## CuS in Fm3̄m, No. 225
DFT (PBE) results
remark: doubtful: it includes the strain energy of another functional's geometry
total energy with respect to the P42/mmc structure: 69.15 meV/atom

## PdO in P63mc
DFT (PBEsol) results
remark: doubtful: a missing or small moment may come from starting with too little spin, or none
total energy with respect to the P42/mmc structure: 469.1 meV/atom